First-principles data

Calculations on an O atom (bonded to 3 In and 1 Ga at 1.89 to 2.50 Å) in amorphous-phase InGaZnO4 (quenched, defect-free, sample ID 7) with DFT (r2SCAN) (remark: such values missed their lab check; a learned potential made the glass) yield a NQCC C_Q for ¹⁷O of -4.04 MHz and an EFG tensor asymmetry of 0.75.
With DLPNO-CCSD(T)/CBS//B3LYP-D4 plus ωB97M-V/SMD solvation, we obtain for the aqueous cleavage of the Si-N bond of Si(OH)3-NHCH3 (a cluster model of SiCN) by OH⁻ (3 further explicit waters, etchant at 1 mol/L, associative path) (remark: this method missed its lab check; the change with temperature is unreliable; ωB97M-V's Si-N barriers are far below those from measured etch rates) a log₁₀(k_TST/s⁻¹) per bond (80 °C, [etchant] = 1 M) of 4.5.
Calculations on an isolated Ne⁰–Cr⁰ atom pair (lowest state found, E(AB) − E(A) − E(B)) with scalar-relativistic r2SCAN (remark: not checked against measurements) yield an interatomic potential energy U(r) at r = 0.4 Å of 1014.2 eV, an interatomic potential energy U(r) at r = 0.45 Å of 713.7 eV, an interatomic potential energy U(r) at r = 0.5 Å of 510.6 eV, an interatomic potential energy U(r) at r = 0.6 Å of 278.3 eV, an interatomic potential energy U(r) at r = 0.7 Å of 165.6 eV and an interatomic potential energy U(r) at r = 0.8 Å of 106.5 eV.
With scalar-relativistic CCSD(T), we obtain for an isolated H⁰–Rb⁰ atom pair (lowest state found, E(AB) − E(A) − E(B)) (remark: not checked against measurements) an interatomic potential energy U(r) at r = 1.3 Å of 3.822 eV, an interatomic potential energy U(r) at r = 1.4 Å of 2.333 eV, an interatomic potential energy U(r) at r = 1.5 Å of 1.188 eV, an interatomic potential energy U(r) at r = 1.6 Å of 0.310 eV, an interatomic potential energy U(r) at r = 1.8 Å of -0.850 eV and an interatomic potential energy U(r) at r = 2 Å of -1.459 eV.
Calculations on dissociative electron attachment to gas-phase GeBrI3 yielding Br⁻ and GeI3 with B2GP-PLYP-D3(BJ)//ωB97X-D3(BJ) (remark: not checked against measurements) yield a thermochemical threshold E_th(0 K) of -0.30 eV.
Calculations on wurtzite GaN with Zn on 25% of the cation sites and Hf on 25% of the cation sites (stress-free, one quasi-random Ga24Zn12Hf12N48 cell) with DFT (LDA) (remark: the same calculation in r2SCAN+rVV10 missed its lab check) yield an ε_∞,⊥ of 6.64 and an ε_∞,∥ of 6.85.
Calculations on N on O's site in HfO2 [Pca21] (charge +2, spin 1/2, on the O site with 3 Hf at a mean 2.10 Å, about C1 symmetry, nucleus: O with 4 Hf at 2.13 to 2.28 Å, 2.49 Å from the atom with the most spin) with hybrid DFT (HSE06) (remark: the electron may be partly the host's own) yield a net p-electron spin within the atom's projector augmented-wave sphere of 0.011 electrons.
With ωB97M-V//ωB97X-D3(BJ), we obtain for the gas-phase dissociative electron attachment e⁻ + CF3CH2 → CH2=CF2 + F⁻ (parent molecule: 2,2,2-trifluoroethyl radical) (remark: not checked against measurements) a thermochemical threshold E_th(0 K) of -0.70 eV.
With hybrid DFT (HSE06), we obtain for Cr on Ti's site in anatase TiO2 [I41/amd] (in its lowest form at each charge) (remark: the supercell may bias an open shell's anisotropy; not checked against measurements) a minimum eigenvalue of the elastic dipole tensor P(q = -1), electron chemical potential at the VBM (positive for a defect that expands the host) of -2.3 eV, an elastic dipole tensor, middle principal component, q = -1, E_F at VBM, positive if the defect expands the lattice of 2.7 eV and a maximum principal elastic dipole, charge -1, E_F − E_VBM = 0 (positive for expansion) of 2.7 eV.
With RPBE//r2SCAN+rVV10, we obtain for the reaction N-InMe2* + NH3 + NH3 → N-InMe(NH2)* + CH4 + NH3 (co-reactant's ligand exchange; following N-H* + InMe3 → N-InMe2* + CH4; the grafted In is bonded to one N and two NH2 of the surface) on beta-Si3N4 (0001) surface, 6.0 NH2/nm² + 6.0 NH/nm² (1.50 nm² simulation cell) (remark: not checked against measurements) a coadsorption energy of the two molecules prior to reaction (negative when bound) of -0.16 eV, an E_rxn (separated products vs. separated reactants) of -0.54 eV, a reaction energy from separated reactants to separated products, best site found of -0.66 eV, a reaction energy from separated reactants to adsorbed products, before desorption of -0.61 eV and an E(both gaseous products desorbed) − E(both adsorbed) of 0.07 eV.
With hybrid DFT (HSE06), we obtain for interstitial B in hafnon (HfSiO4) (Δμ_i = 0 for all elements, relative to the elemental phases) (remark: a lower state may be missing; not checked against measurements) a defect formation energy at the valence band maximum (q = -3) of 22.83 eV.
With rev-vdW-DF2, we obtain for a parallel bilayer of CdI2-type PbCl2 on InSe in AbbA AbC stacking (stacking listed bottom to top, anions in uppercase, layers strained to a common in-plane lattice constant) (remark: not checked against measurements; sensitive to the choice of valence shells) an energy measured from the AbbA BcA stacking sequence of 72.32 meV per unit cell and an interlayer separation measured between the facing planes of atoms of 3.704 angstrom.
Calculations on the transition state of the gas-phase protolysis Ni(acac)2 + N2H4 → Ni(NH2NH)(acac) + Hacac (singlet path, step 1 of 2; Hacac: acetylacetone (enol), acac: acetylacetonate) with ωB97X-D3(BJ) (remark: spin-contaminated) yield a magnitude of the imaginary wavenumber of 70 cm⁻¹, a Hirshfeld charge of the first reactant fragment of -0.32 e and a magnitude of the net spin population on the first reactant's atoms of 0.04.
With DFT-PBEsol, we obtain for symmetric [1-100] tilt GB on the (11-23) plane in hcp Zr (remark: not checked against measurements; a lower structure may exist; may depend on the cell's size; the boundary is a wide layer) a W_sep (work of separation) of 3.21 J/m2.
Calculations on the pre-reactive complex in the gas-phase reaction of MoOF4 with Si(OSiH3)3 to give MoOF3 and SiF(OSiH3)3 (doublet; second reactant: a molecular model of an E′ centre, which is a threefold Si with an unpaired electron; surface modeled: silica) with ωB97X-D3(BJ) yield a S − S(separated reactants) at 298 K and 1 bar of -188.2 J/(mol K), a length of the extra molybdenum-oxygen bond connecting the two reaction partners of 2.43 angstrom, a Mayer bond order for the additional inter-reactant Mo-O bond of 0.21, a Hirshfeld charge of the first reactant fragment of -0.03 e and a total spin population on the atoms of the first reactant of 0.02.
Calculations on an O atom (neighbours In at 2.12 Å (which has 6 O), In at 2.15 Å (5 O), In at 2.16 Å (6 O), In at 2.22 Å (6 O)) in amorphous In-Zn mixed oxide with a molar In-to-Zn ratio of 5:1 (quenched, defect-free, sample ID 1) with r2SCAN ΔSCF (remark: not checked against measurements; a learned potential made the glass) yield a core-electron binding energy shift ΔCEBE of O 1s from the O mean in the defect-free film of 0.25 eV.
With r2SCAN+rVV10//rev-vdW-DF2, we obtain for formation of cyclo[C(CC)CCH(O)CCHCH]* and H* from cyclo[C(CC)CCH(O)CHCHCH]* on the Mo(111) facet (remark: not checked against measurements) a reaction energy with each species adsorbed separately of 0.22 eV.
Calculations on Se on C's site in 4H-SiC [P63mc] (on the hexagonal site of C, net spin 1 μB at charge +1 and 0 μB at charge 0) with DD-r2SCAN yield a ΔQ (+1/0) of 1.11 amu^½ Å and a max. atomic displacement, +1/0 of 0.15 angstrom.
With r2SCAN on r2SCAN+rVV10 geometries, we obtain for Sn_Ti at the 90° head-to-tail (101) DW in tetragonal PbTiO3 (DW area 89 Å² per defect, defect charge state 0, frac. coords. (0.5, 0.5, 0.5) in the nonpolar parent cell) (remark: not checked against measurements) a binding energy of the defect to the domain wall, positive for attraction of 0.156 eV and an absolute value of the defect energy difference between the two domains of 0.000 eV.
With DFT-PBEsol, we obtain for anatase-type TiO2 with Hf occupying 1 of the Ti sites in 16 formula units (P-4m2, cell relaxed at zero pressure, axes as in ideal anatase with a ≤ b) (remark: the same calculation in PBEsol on the r2SCAN+rVV10 structure missed its lab check) an electronic dielectric constant along a of 6.66, a b-axis optical permittivity of 6.66 and an ε_∞ along c of 6.10.
With r2SCAN+rVV10, we obtain for a single C atom on a freestanding 1H-WS2 monolayer with one S vacancy in the top surface (where it lands from below) (remark: bonds of the sheet break open) a total m_spin of 0.00 μB.
With HSE06 + transition-state theory with a kT/h prefactor, we obtain for vacant N site near the boundary between Al2O3 and Al0.25Ga0.75N(0001) (1.5 Å into the Al0.25Ga0.75N from interface 1, the Ga face, (0001), of Al0.25Ga0.75N against Al2O3, total charge +2, reaction: H in the N vacancy → the vacancy + H on a nearby anion) (remark: one path at one site in one model; not checked against measurements) a log10 k_f (k_f in s⁻¹, ZPE-corrected) at 125 °C of -9.6 and a log10 k_f (k_f in s⁻¹, ZPE-corrected) at 400 °C of -0.2.
Calculations on monoclinic ZrO2, space group P21/c, doped with calcium (3.12% of cation sites) and containing 1.56% compensating oxygen vacancies (epitaxially strained to the (001) plane of the polar phase at -2% biaxial strain, in its own lowest-energy orientation, single Zr31CaO63 SQS) with r2SCAN+rVV10 (remark: not checked against measurements) yield a min(a_pc, b_pc, c_pc) of 4.963 angstrom, an intermediate pseudocubic lattice parameter of 5.167 angstrom and a longest edge of the pseudocubic cell of 5.376 angstrom.
Calculations on the reaction Mo(NMe2)4 → C8H23MoN4* + H* (by C-H scission; Mo(NMe2)4 = tetrakis(dimethylamido)molybdenum) on bare TiSi2 (C54) (001) (1.57 nm² periodic slab model) with RPBE//r2SCAN+rVV10 (remark: r2SCAN+rVV10 missed its lab check on barriers; other bonds change too; the slab has a lower form) yield a ΔE‡ (from the adsorbed state) of 0.78 eV and a transition-state level, with the zero of energy at the separated reactants of -0.14 eV.